Q: What does r2SCAN meta-GGA give for one Cl atom captured by the Al monovacancy in Al₃Sc in Pm3̄m, no. 221 (remark: not checked against measurements)?
A: The log10 of the vacancies per host atom needed to trap half of the Cl (100 °C) is -47.0, the log10 of the vacancies per host atom needed to trap half of the Cl (400 °C) is -26.4 and the log10 of the vacancies per host atom needed to trap half of the Cl (800 °C) is -16.8.